ordered PtGe0.5Si0.5, (100)-cut slab, ~8 Å thick ({110} of the parent tetragonal lattice), outermost Ge replaced by Ti | LDA | work function Φ: 4.70 eV